Simulation summary

[DFT-HSE06] La2AgIn3 in P3m1, trigonal: density of states within about 0.2 eV of the Fermi level = 0.128 states/eV per atom